Relaxed structures from a DFT study of Te on Sb's site at the Sb core of the 90° Shockley partial in GaSb (F-43m)

They can include metastable forms and reference structures, such as a clean host or a free molecule. Learned potentials proposed many of the starting structures, and made any amorphous part.

The defect in the dipole's cell (Ga288Sb287Te, charge +1), relaxed in r2SCAN:
576
Lattice="21.2393 -21.3152 0.0118 23.7565 21.3152 -0.032 0 0 17.3492" pbc="T T T"
Sb 22.123 -18.209 0.011
Ga 24.601 -17.309 0.012
Sb 24.492 -14.653 0.008
Ga 19.494 -13.743 0.011
Ga 26.96 -13.721 0.002
Sb 11.882 -11.095 0.023
Sb 19.449 -11.084 0.009
Sb 26.922 -11.079 -0.001
Ga 21.96 -10.204 0.006
Sb 29.427 -7.567 -0.006
Sb 21.987 -7.546 0.007
Ga 24.495 -6.657 0.002
Ga 31.917 -6.707 0.015
Ga 9.303 -6.619 0.017
Ga 16.986 -6.646 0
Sb 31.962 -4.055 0.014
Sb 9.215 -3.956 0.019
Sb 17.107 -3.986 -0.005
Sb 24.61 -3.996 0.002
Ga 4.151 -3.103 0.017
Ga 19.657 -3.108 0
Ga 27.12 -3.099 -0.007
Sb 20.01 -0.461 0.001
Ga 1.236 0.448 0.031
Sb 22.851 3.104 -0.003
Sb 38.364 3.06 -0.007
Sb 15.517 3.231 -0.002
Ga 25.374 4.012 -0.004
Ga 40.854 4.035 -0.021
Ga 17.994 4.053 0
Sb 33.091 6.608 0.023
Sb 18.065 6.686 0.004
Sb 25.495 6.668 -0.002
Ga 35.619 7.525 -0.012
Ga 20.547 7.564 -0.003
Ga 28.014 7.551 0.001
Sb 20.572 10.211 0.001
Sb 28.059 10.213 -0.002
Ga 15.608 11.042 0.024
Ga 23.058 11.107 -0.008
Ga 30.575 11.101 0.011
Sb 23.023 13.763 -0.011
Sb 30.554 13.769 -0.005
Ga 18.052 14.572 -0.015
Ga 25.515 14.655 -0.013
Sb 25.412 17.312 -0.021
Ga 20.405 18.174 -0.019
Sb 3.776 -0.448 0.098
Ga 8.602 0.428 0.078
Ga 33.064 3.917 0.058
Sb 15.582 13.68 0.066
Ga 34.462 -3.268 0.184
Ga 14.95 0.672 0.341
Sb 34.967 -0.682 0.684
Ga 12.661 0.66 1.338
Sb 37.619 -0.653 1.888
Sb 13.23 -3.86 2.003
Sb 11.879 3.151 2.022
Sb 30.628 -11.101 2.143
Ga 13.175 -6.547 2.094
Ga 15.86 -3.046 2.142
Sb 31.093 -0.502 2.12
Ga 26.276 0.46 2.092
Ga 42.529 0.462 2.125
Ga 36.875 3.881 2.089
Ga 7.035 4.053 2.121
Ga 14.288 4.144 2.132
Ga 9.42 7.587 2.095
Sb 21.658 17.286 2.147
Ga 24.127 18.189 2.147
Sb 18.397 -18.203 2.156
Ga 20.893 -17.289 2.184
Sb 20.757 -14.64 2.175
Sb 28.193 -14.624 2.152
Ga 15.663 -13.787 2.168
Ga 23.254 -13.755 2.174
Sb 15.652 -11.102 2.172
Sb 23.204 -11.101 2.17
Ga 33.128 -10.291 2.158
Ga 10.618 -10.157 2.192
Ga 18.181 -10.207 2.18
Ga 25.695 -10.205 2.171
Sb 33.114 -7.664 2.164
Sb 25.716 -7.554 2.169
Sb 10.635 -7.462 2.18
Sb 18.214 -7.535 2.187
Ga 20.743 -6.659 2.178
Ga 28.209 -6.677 2.161
Sb 5.458 -3.968 2.195
Sb 20.866 -3.996 2.184
Sb 28.3 -4.02 2.162
Ga 38.004 -3.275 2.169
Ga 30.793 -3.161 2.186
Ga 23.392 -3.095 2.167
Ga 7.966 -3.022 2.231
Sb 16.414 -0.432 2.243
Sb 23.726 -0.445 2.151
Ga 18.904 0.446 2.202
Ga 5.088 0.456 2.249
Sb 4.598 3.099 2.169
Sb 19.147 3.101 2.172
Sb 26.632 3.107 2.152
Ga 21.642 4.001 2.169
Ga 29.199 3.971 2.158
Sb 29.288 6.645 2.161
Sb 36.885 6.585 2.164
Sb 21.76 6.656 2.166
Sb 14.352 6.754 2.168
Ga 31.828 7.513 2.201
Ga 16.846 7.558 2.174
Ga 24.256 7.563 2.166
Sb 16.854 10.191 2.187
Sb 24.301 10.222 2.165
Sb 31.864 10.206 2.178
Ga 19.329 11.086 2.17
Ga 26.805 11.117 2.164
Sb 19.29 13.733 2.168
Sb 26.787 13.779 2.16
Ga 21.765 14.631 2.16
Ga 29.294 14.683 2.167
Sb 23.787 20.849 2.157
Ga 35.588 -6.818 2.274
Sb 34.261 3.001 2.296
Sb 35.559 -4.184 2.375
Sb 7.678 -0.359 2.415
Ga 33.538 0.428 2.614
Sb 12.671 -0.381 3.87
Ga 12.082 -2.975 4.226
Sb 41.262 -0.461 4.245
Ga 38.665 0.348 4.186
Ga 29.865 0.445 4.243
Ga 10.675 4.104 4.22
Sb 10.658 6.733 4.249
Sb 24.487 -14.657 4.343
Sb 16.962 -14.64 4.343
Ga 19.493 -13.765 4.344
Ga 26.965 -13.769 4.336
Sb 19.447 -11.104 4.342
Sb 26.909 -11.124 4.335
Ga 29.391 -10.256 4.319
Ga 14.394 -10.154 4.33
Ga 21.96 -10.219 4.34
Sb 21.989 -7.56 4.339
Sb 29.381 -7.624 4.329
Sb 14.412 -7.463 4.303
Ga 31.881 -6.855 4.332
Ga 24.492 -6.661 4.336
Sb 31.877 -4.237 4.33
Sb 24.607 -4.004 4.331
Ga 19.622 -3.086 4.348
Ga 27.111 -3.11 4.327
Sb 27.378 -0.455 4.303
Ga 1.257 0.458 4.328
Sb 15.436 3.097 4.276
Sb 22.866 3.105 4.333
Te 38.316 3.085 4.321
Sb 8.208 3.225 4.323
Ga 17.921 3.982 4.334
Ga 25.39 4.008 4.323
Ga 40.954 4.031 4.312
Sb 18.034 6.636 4.34
Sb 25.511 6.672 4.327
Ga 20.521 7.531 4.333
Ga 35.608 7.521 4.334
Ga 13.129 7.597 4.334
Ga 28.031 7.565 4.326
Sb 13.119 10.22 4.34
Sb 20.558 10.183 4.333
Sb 28.084 10.237 4.327
Ga 23.043 11.091 4.334
Ga 30.605 11.148 4.337
Sb 23.011 13.747 4.329
Sb 30.62 13.835 4.328
Ga 18.054 14.592 4.346
Ga 25.501 14.639 4.326
Sb 25.389 17.295 4.318
Ga 20.416 18.188 4.313
Sb 22.134 -18.205 4.351
Ga 24.612 -17.304 4.351
Sb 11.88 -11.098 4.354
Ga 16.96 -6.607 4.353
Ga 9.387 -6.497 4.358
Sb 39.22 -4.07 4.361
Sb 17.048 -3.936 4.363
Sb 9.415 -3.788 4.359
Ga 4.118 -3.118 4.351
Sb 3.762 -0.459 4.352
Sb 19.99 -0.44 4.423
Ga 15.155 0.427 4.391
Ga 22.538 0.454 4.359
Sb 30.423 3.063 4.357
Sb 33.078 6.604 4.406
Ga 15.619 11.029 4.365
Sb 15.603 13.658 4.405
Ga 34.287 -3.298 4.542
Ga 33.034 3.914 4.464
Ga 8.792 0.659 4.689
Sb 33.793 -0.704 5.067
Ga 11.075 0.648 5.693
Sb 31.144 -0.673 6.263
Sb 37.653 -0.491 6.446
Ga 42.51 0.445 6.434
Sb 11.82 3.137 6.369
Ga 9.432 7.571 6.439
Sb 18.371 -18.217 6.54
Ga 20.874 -17.304 6.518
Sb 20.745 -14.651 6.52
Sb 28.192 -14.615 6.52
Ga 23.245 -13.768 6.515
Ga 15.714 -13.733 6.524
Sb 15.677 -11.065 6.495
Sb 23.193 -11.113 6.513
Sb 30.633 -11.107 6.485
Ga 33.119 -10.255 6.52
Ga 10.618 -10.163 6.524
Ga 18.202 -10.194 6.509
Ga 25.684 -10.222 6.502
Sb 25.697 -7.573 6.506
Sb 33.11 -7.628 6.529
Sb 10.634 -7.469 6.523
Sb 18.233 -7.534 6.503
Ga 20.758 -6.658 6.506
Ga 28.19 -6.714 6.5
Ga 13.17 -6.552 6.494
Sb 28.25 -4.071 6.503
Sb 5.431 -4.003 6.51
Sb 20.88 -4.001 6.501
Sb 13.219 -3.862 6.482
Ga 30.739 -3.276 6.478
Ga 37.963 -3.169 6.506
Ga 7.926 -3.05 6.507
Ga 23.406 -3.101 6.502
Sb 23.751 -0.453 6.515
Ga 26.256 0.478 6.494
Sb 4.599 3.112 6.511
Sb 19.123 3.09 6.506
Sb 26.612 3.122 6.503
Ga 14.305 4.001 6.461
Ga 21.633 3.987 6.498
Ga 29.16 4.01 6.497
Ga 7.047 4.066 6.52
Sb 21.754 6.648 6.501
Sb 14.33 6.65 6.482
Sb 29.273 6.672 6.506
Sb 36.95 6.69 6.498
Ga 16.815 7.522 6.509
Ga 24.255 7.547 6.496
Ga 31.805 7.553 6.545
Sb 16.842 10.164 6.531
Sb 24.298 10.206 6.498
Sb 31.855 10.231 6.516
Ga 19.323 11.056 6.502
Ga 26.802 11.097 6.497
Sb 19.299 13.703 6.5
Sb 26.775 13.758 6.493
Ga 21.763 14.639 6.496
Ga 29.28 14.654 6.491
Sb 21.661 17.299 6.49
Ga 24.134 18.201 6.488
Sb 23.814 20.865 6.465
Ga 35.597 -6.807 6.579
Sb 35.568 -4.173 6.648
Ga 15.813 -3.006 6.555
Sb 7.339 -0.435 6.613
Ga 18.675 0.45 6.582
Ga 4.86 0.451 6.558
Sb 34.493 3.053 6.632
Ga 36.978 4.038 6.631
Sb 16.073 -0.347 6.739
Ga 35.217 0.485 6.947
Sb 11.073 -0.413 8.202
Ga 30.13 0.45 8.545
Sb 14.447 -7.514 8.639
Ga 11.714 -3.005 8.552
Sb 27.547 -0.457 8.595
Sb 41.391 -0.473 8.632
Ga 38.912 0.43 8.562
Sb 30.465 3.092 8.636
Ga 10.688 4.084 8.557
Sb 10.649 6.71 8.607
Ga 13.133 7.551 8.647
Sb 22.124 -18.209 8.691
Ga 24.602 -17.309 8.686
Sb 24.492 -14.653 8.683
Sb 16.981 -14.626 8.694
Ga 19.495 -13.743 8.691
Ga 26.96 -13.72 8.676
Sb 11.881 -11.09 8.696
Sb 19.449 -11.083 8.686
Sb 26.922 -11.079 8.674
Ga 14.407 -10.19 8.67
Ga 21.96 -10.204 8.682
Ga 29.415 -10.213 8.653
Sb 29.427 -7.567 8.669
Sb 21.987 -7.545 8.682
Ga 24.495 -6.657 8.677
Ga 31.918 -6.707 8.69
Ga 9.303 -6.619 8.692
Ga 16.986 -6.645 8.675
Sb 31.963 -4.055 8.689
Sb 39.207 -4.099 8.653
Sb 9.215 -3.956 8.693
Sb 17.107 -3.985 8.669
Sb 24.61 -3.996 8.677
Ga 4.151 -3.103 8.693
Ga 19.657 -3.108 8.675
Ga 27.12 -3.099 8.668
Sb 20.01 -0.461 8.676
Ga 1.236 0.448 8.714
Ga 22.522 0.457 8.658
Sb 8.271 3.105 8.658
Sb 22.851 3.104 8.671
Sb 38.365 3.059 8.697
Sb 15.517 3.231 8.673
Ga 25.374 4.012 8.671
Ga 40.854 4.035 8.679
Ga 17.994 4.053 8.675
Sb 33.089 6.611 8.699
Sb 18.065 6.686 8.679
Sb 25.495 6.668 8.673
Ga 35.617 7.532 8.681
Ga 20.547 7.564 8.671
Ga 28.014 7.551 8.678
Sb 13.125 10.179 8.656
Sb 20.572 10.211 8.676
Sb 28.059 10.213 8.673
Ga 15.608 11.042 8.699
Ga 23.058 11.107 8.667
Ga 30.575 11.102 8.688
Sb 15.583 13.679 8.741
Sb 23.023 13.763 8.665
Sb 30.554 13.77 8.671
Ga 18.052 14.572 8.658
Ga 25.515 14.655 8.663
Sb 25.412 17.312 8.658
Ga 20.405 18.174 8.66
Sb 3.776 -0.448 8.774
Ga 8.602 0.428 8.753
Ga 33.059 3.921 8.754
Ga 34.462 -3.268 8.861
Ga 14.949 0.672 9.015
Sb 34.979 -0.687 9.37
Ga 12.661 0.659 10.013
Sb 37.619 -0.656 10.594
Sb 13.23 -3.86 10.677
Sb 11.879 3.15 10.697
Sb 28.192 -14.625 10.827
Ga 23.252 -13.754 10.849
Sb 15.653 -11.1 10.848
Sb 23.205 -11.1 10.846
Sb 30.628 -11.102 10.818
Ga 33.127 -10.292 10.833
Ga 25.695 -10.204 10.846
Sb 33.113 -7.665 10.838
Sb 25.717 -7.553 10.844
Ga 28.21 -6.676 10.835
Ga 13.175 -6.547 10.769
Sb 28.301 -4.019 10.837
Ga 38.003 -3.272 10.842
Ga 23.393 -3.094 10.842
Ga 15.861 -3.046 10.816
Sb 31.098 -0.5 10.796
Sb 23.727 -0.444 10.825
Ga 26.276 0.461 10.768
Ga 42.517 0.471 10.819
Sb 4.597 3.099 10.844
Sb 19.147 3.101 10.846
Sb 26.632 3.107 10.826
Ga 21.642 4.001 10.844
Ga 29.2 3.971 10.836
Ga 7.034 4.053 10.795
Ga 14.288 4.144 10.807
Sb 29.29 6.645 10.837
Sb 36.884 6.576 10.834
Sb 21.76 6.657 10.841
Sb 14.352 6.754 10.842
Ga 9.419 7.586 10.77
Ga 16.845 7.558 10.848
Ga 24.256 7.563 10.841
Sb 24.301 10.222 10.84
Ga 19.328 11.086 10.844
Ga 26.805 11.117 10.84
Sb 19.289 13.734 10.842
Sb 26.787 13.779 10.836
Ga 21.763 14.632 10.835
Ga 29.294 14.683 10.842
Sb 21.655 17.285 10.826
Ga 24.123 18.192 10.823
Sb 23.777 20.851 10.835
Sb 18.392 -18.192 10.859
Ga 20.884 -17.29 10.859
Sb 20.758 -14.639 10.854
Ga 15.657 -13.786 10.861
Ga 10.619 -10.159 10.87
Ga 18.18 -10.204 10.857
Sb 10.636 -7.463 10.855
Sb 18.214 -7.533 10.862
Ga 35.587 -6.82 10.95
Ga 20.744 -6.657 10.853
Sb 5.458 -3.968 10.871
Sb 20.866 -3.995 10.858
Ga 30.795 -3.159 10.861
Ga 7.966 -3.022 10.906
Sb 16.414 -0.431 10.918
Ga 18.905 0.446 10.877
Ga 5.088 0.456 10.925
Ga 36.92 3.869 10.851
Ga 31.831 7.512 10.883
Sb 16.853 10.19 10.862
Sb 31.865 10.205 10.853
Sb 35.56 -4.187 11.049
Sb 34.281 3.01 10.967
Sb 7.678 -0.359 11.09
Ga 33.541 0.444 11.284
Sb 12.671 -0.382 12.545
Ga 12.082 -2.976 12.901
Sb 41.227 -0.466 12.919
Ga 29.867 0.447 12.916
Ga 38.655 0.452 12.874
Ga 10.674 4.104 12.895
Sb 10.657 6.732 12.924
Sb 22.132 -18.203 13.025
Ga 24.609 -17.304 13.026
Sb 24.486 -14.656 13.018
Sb 16.974 -14.647 13.018
Ga 19.488 -13.757 13.019
Ga 26.964 -13.768 13.011
Sb 11.881 -11.102 13.03
Sb 19.451 -11.098 13.017
Sb 26.909 -11.123 13.01
Ga 29.391 -10.256 12.993
Ga 14.393 -10.153 13.005
Ga 21.961 -10.214 13.014
Sb 21.992 -7.556 13.013
Sb 29.381 -7.623 13.003
Sb 14.412 -7.462 12.978
Ga 31.881 -6.854 13.007
Ga 24.494 -6.658 13.01
Ga 16.96 -6.606 13.028
Ga 9.388 -6.499 13.033
Sb 31.88 -4.236 13.004
Sb 39.217 -4.073 13.035
Sb 24.609 -4.002 13.006
Sb 17.048 -3.935 13.037
Sb 9.416 -3.789 13.034
Ga 4.116 -3.117 13.026
Ga 19.623 -3.085 13.023
Ga 27.112 -3.109 13.002
Sb 3.76 -0.459 13.026
Sb 27.381 -0.454 12.977
Ga 1.254 0.459 13.002
Ga 22.539 0.454 13.034
Sb 15.436 3.097 12.951
Sb 22.867 3.105 13.008
Sb 30.429 3.064 13.031
Sb 38.319 3.097 12.995
Sb 8.207 3.225 12.998
Ga 17.921 3.982 13.009
Ga 25.391 4.008 12.998
Ga 40.843 4.011 12.983
Sb 18.034 6.636 13.015
Sb 25.511 6.672 13.002
Ga 20.52 7.532 13.008
Ga 35.621 7.515 13.012
Ga 13.128 7.596 13.009
Ga 28.032 7.565 13.001
Sb 13.118 10.219 13.014
Sb 20.557 10.184 13.007
Sb 28.085 10.237 13.002
Ga 15.618 11.028 13.04
Ga 23.042 11.091 13.008
Ga 30.607 11.147 13.012
Sb 23.011 13.747 13.004
Sb 30.62 13.835 13.003
Ga 18.052 14.593 13.021
Ga 25.5 14.64 13.001
Sb 25.388 17.296 12.993
Ga 20.41 18.197 12.988
Sb 19.99 -0.439 13.097
Ga 15.155 0.426 13.066
Ga 33.045 3.904 13.139
Sb 33.086 6.598 13.081
Sb 15.603 13.656 13.08
Ga 34.288 -3.293 13.214
Ga 8.792 0.658 13.364
Sb 33.798 -0.698 13.737
Ga 11.074 0.648 14.367
Sb 31.149 -0.671 14.935
Sb 11.82 3.137 15.044
Sb 37.658 -0.505 15.102
Ga 42.499 0.455 15.089
Ga 14.305 4 15.136
Ga 9.431 7.57 15.113
Sb 23.805 20.867 15.136
Sb 18.364 -18.205 15.184
Ga 20.863 -17.305 15.191
Sb 20.745 -14.65 15.19
Sb 28.191 -14.616 15.195
Ga 23.243 -13.767 15.189
Ga 15.704 -13.734 15.18
Sb 15.677 -11.066 15.168
Sb 23.193 -11.112 15.187
Sb 30.632 -11.108 15.16
Ga 33.118 -10.256 15.195
Ga 10.62 -10.167 15.198
Ga 18.201 -10.193 15.182
Ga 25.684 -10.221 15.176
Sb 25.698 -7.572 15.18
Sb 33.108 -7.629 15.204
Sb 10.635 -7.471 15.199
Sb 18.233 -7.533 15.178
Ga 20.758 -6.657 15.18
Ga 28.191 -6.713 15.174
Ga 13.171 -6.552 15.168
Sb 28.252 -4.069 15.177
Sb 5.431 -4.003 15.184
Sb 20.88 -4 15.176
Sb 13.219 -3.862 15.157
Ga 30.741 -3.273 15.151
Ga 37.96 -3.172 15.181
Ga 7.926 -3.05 15.181
Ga 23.406 -3.1 15.177
Ga 15.813 -3.006 15.23
Sb 23.752 -0.452 15.19
Ga 4.86 0.451 15.231
Ga 26.257 0.479 15.168
Sb 4.598 3.112 15.185
Sb 19.124 3.09 15.181
Sb 26.614 3.122 15.178
Ga 21.633 3.988 15.172
Ga 29.163 4.009 15.17
Ga 37.028 3.998 15.196
Ga 7.045 4.065 15.195
Sb 14.329 6.65 15.157
Sb 21.754 6.648 15.175
Sb 29.275 6.671 15.18
Sb 36.951 6.664 15.175
Ga 16.815 7.521 15.184
Ga 24.255 7.547 15.171
Ga 31.809 7.55 15.214
Sb 16.841 10.164 15.206
Sb 24.298 10.206 15.173
Sb 31.857 10.229 15.19
Ga 19.323 11.056 15.177
Ga 26.802 11.097 15.171
Sb 19.298 13.703 15.174
Sb 26.775 13.758 15.166
Ga 21.762 14.639 15.17
Ga 29.279 14.654 15.165
Sb 21.659 17.298 15.16
Ga 24.13 18.204 15.161
Ga 35.595 -6.808 15.253
Sb 35.566 -4.176 15.321
Sb 7.338 -0.436 15.287
Ga 18.676 0.45 15.257
Sb 34.514 3.063 15.306
Sb 16.073 -0.347 15.413
Ga 35.231 0.492 15.612
Sb 11.073 -0.413 16.877
Ga 11.714 -3.005 17.227
Ga 30.132 0.449 17.215
Ga 38.915 0.434 17.207
Ga 10.688 4.084 17.232
Ga 14.406 -10.191 17.341
Ga 29.415 -10.213 17.328
Sb 14.447 -7.515 17.315
Sb 39.207 -4.1 17.327
Sb 27.548 -0.457 17.269
Sb 41.392 -0.474 17.294
Ga 22.522 0.457 17.333
Sb 8.27 3.105 17.333
Sb 30.467 3.092 17.311
Sb 10.649 6.71 17.281
Ga 13.133 7.551 17.322
Sb 13.125 10.179 17.331
Sb 16.98 -14.627 17.353
